Calculated properties

When Rh-on-Rh(111) thermal ALD with Rh[MeC(NMe)2](CO)2 and N2O half-cycles (doses: 10 Pa for 2 s then 100 Pa for 10 s, with 5 s purges, Me-amd: N,N'-dimethylacetamidinate) is calculated with a mean-field microkinetic model on RPBE//rev-vdW-DF2 (worse than guessing on published processes) (remark: this model missed its lab check; the model has no sink for the precursor's carbon, so any that stays limits growth; self-limited growth, with solid C favoured; not yet steady; growth that counts as self-limited may still rise with the dose), the net Rh deposition per ALD cycle at 200 °C is 0.55 atoms/nm².